Calculated properties

Calculations on an O vacancy with added Cl (charge 0; spin moment 1 μB; 0.6 Å into the orthorhombic Hf0.5Zr0.5O2 from the interface; nearest its centre are Cl at 0.0 Å, Zr at 2.4 Å and Hf at 2.5 Å) in a stack of orthorhombic-phase (100) Hf0.5Zr0.5O2 on top of a-SiO2 with PBEsol on HSE06 geometries (remark: atoms' shifts narrowly missed their lab check; one small model of the interface; the alloy is an ordered stand-in) yield a defect-induced initial-state O 1s core-level shift for one atom 3.1 Å from the defect center of 0.06 eV and a defect-induced initial-state Zr 3d core-level shift for one atom 3.1 Å from the defect center of 0.03 eV.
With DFT (r2SCAN), we obtain for the Al–H complex (Al_Zn–H_i) in TeZn (charge 0, C3v symmetry, local vibrational mode: the highest of 3, mainly a stretch of Al-H) a harmonic vibrational wavenumber of 1791 cm^-1, a harmonic wavenumber for a supercell of 64 lattice sites with single-k-point sampling of 1773 cm^-1 and an ω_harm (defect H → D) of 1286 cm^-1.
With DD-PBE0 on HSE06 geometries, we obtain for the Li–Li complex (LiZn–LiZn) in OZn (charge -1, spin 1/2, about C1 symmetry, nucleus: Zn with 4 O at 1.93 to 1.99 Å, 3.55 Å from the atom with the most spin) (remark: the isotropic part lacks core polarization) a ⁶⁷Zn isotropic hyperfine interaction A_iso of -1.84 MHz and a b(⁶⁷Zn) (hyperfine convention A∥ = a + 2b) of -0.11 MHz.
With HISS + one-dimensional multiphonon theory with HSE06 coupling, we obtain for substitutional W (WC) in diamond (C) (net spin 0 μB at charge -2 and 1 μB at charge -3) (remark: an unsure charge correction; the repulsion is overstated; depends on where the coupling is taken; such values missed their lab check badly, and real capture can be far faster) a σn(T = 300 K) for direct multiphonon capture of an electron at a defect of charge -2 of 6.1e-22 cm².
Calculations on Si2H6(ads) → 2 SiH3(ads) on NiSi2(111) (Si-terminated) with a preadsorbed Ni coverage of 15.6 nm⁻² (1.15 nm² cell) with RPBE//rev-vdW-DF2 (remark: not checked against measurements; the surface itself rearranges; an adsorbate has partly split) yield a reaction energy at infinite separation of the adsorbed species of -0.92 eV.
With B3LYP-D4/C-PCM, we obtain for TS2 of the aqueous AlF2(H2O)-NHAl(OH)2(H2O) + F⁻ reaction (Al–N cleavage, cluster model of AlN) (3 further explicit waters, etchant at 1 mol/L, a path on which the metal first binds the new group; at this point: Al-N breaks) an Al–N distance to the leaving group of 3.167 Å and an imaginary-mode frequency νi (magnitude) of 108 cm^-1.
Calculations on the O PKA in HfO2 (monoclinic baddeleyite structure, axes a < b < c, β = 99°, bonded to 3 Hf, 192-atom cell at 0 K, kicked about 3° off [001], 69° from pointing at a bonded neighbour, on a line that passes 1.0 Å from the O atom 2.6 Å ahead) with r2SCAN molecular dynamics (remark: not checked against measurements) yield an E_stored (relaxed defects, E_PKA = 24.8 eV) of 5.08 eV.
With DFT-PBEsol, we obtain for the band of the bend of OH bonded to Ru and Si (mixed with the Si-O stretch of O bonded to Ru and Si; one mode per cell) at the reacting site after the step O-Ru(EtCp)* + N2H4 → O-Ru(NHNH2)* + EtCpH (earlier: Ru(EtCp)(dmpd) binds at O-H and loses dmpd as Hdmpd; dmpd = 2,4-dimethylpentadienyl) on hydroxylated (101) face of α-cristobalite SiO2 with 4.9 OH nm⁻² present as single silanols (1.6 nm² cell) (remark: such values missed their lab check in r2SCAN+rVV10; the product may have lower forms) an ω_harm of 1043 cm^-1.
With r2SCAN+rVV10//rev-vdW-DF2, we obtain for the reaction Ir(EtCp)(cod)* → Ir(EtCp)* + cod* on Ir(111) precovered with 5.6 CO per nm² (1.61 nm² cell, cod: 1,5-cyclooctadiene) (remark: the same calculation in rev-vdW-DF2 missed its lab check on clean surfaces' barriers; the barrier may be too high, as the path starts above the reactants' lowest state; DFT didn't follow the whole path) an intrinsic activation energy of the surface step, from the adsorbed reactant of 2.11 eV and an apparent activation barrier, referenced to the gas-phase reactant of 0.33 eV.
Calculations on a threefold-coordinated Si atom with one dangling bond and three Si neighbours, near the interface between Si2N2O and Si(001) (1.0 Å into the Si from interface 2, total charge 0, reaction: Si• + H2O → Si-OH + H) with hybrid DFT (HSE06) (remark: one path at one site in one model; the bonds that change differ from those named; the released atom ends up bonded, not free; not checked against measurements) yield a transition-state energy relative to the isolated neutral dangling bond and gas-phase H2O of 1.46 eV and a final-state energy relative to the isolated neutral dangling bond and gas-phase H2O of 0.16 eV.
With hybrid DFT (HSE06), we obtain for the Ge–La complex (GeZr–LaZr) in monoclinic O2Zr (charge 0, spin 1/2, about C1 symmetry, nucleus: O with 3 Zr at 2.05 to 2.17 Å, 2.7 Å from the atom with the most spin) (remark: a lower, rearranged state exists) a ¹⁷O A_iso of -3.10 MHz, a uniaxial hyperfine constant b of the oxygen-17 nucleus (A∥ = a + 2b) of -3.25 MHz, an oxygen-17 quadrupole coupling constant (QCC) of -0.63 MHz, a η_EFG of 0.89, a net unpaired spin inside the atomic Voronoi polyhedron of 0.017 electrons and a s-orbital spin population in the atom's PAW sphere of 0.001 electrons.
Calculations on the reaction Ga* + 3 HCl(g) + 2 PEt3(g) → Ga vacancy holding 3 H + GaCl3(PEt3)2(g) at a top Ga atom (originally bonded to 3 O) on Ga2O3(010) (β phase, bare surface) (1.37 nm² cell) with RPBE//r2SCAN+rVV10 (remark: not checked against measurements; the surface is metastable, as it has a lower form) yield an overall reaction energy, normalized per atom removed of -5.00 eV.